Calculated properties

[DFT-HSE06] a regular Si-Si bond with added NH near the interface of SiO2 on Si(001), 0.2 Å into the amorphous SiO2 from interface 2 (remark: one site in one model; shallow levels aren't counted; a lower structure may be missing): most stable charge state over the full Si bandgap = 0.00 e